Computed values

crystal	system	theory	remark	initial-state O 1s binding-energy shift (relative to its element's mean in the defect-free film) [eV]	initial-state O 1s binding-energy shift (relative to the same atom without the defect) [eV]
amorphous InGaZnO4 of low density (4.75 g/cm³)	O atom (bonded to 2 Ga and 1 Zn; 2.72 Å from the defect) at interstitial H (charge -1; as H on metal; nearest metals Ga at 1.6 Å, Ga at 3.3 Å, Zn at 3.5 Å, Zn at 3.5 Å and Ga at 3.6 Å)	r²SCAN	not checked against measurements; a learned potential made the glass; usually not the lowest form at this charge; includes a lasting rearrangement of the glass; without the cell's charged background, about 0.2 eV higher per unit of positive charge; with the core hole its sign may differ	0.22	-0.09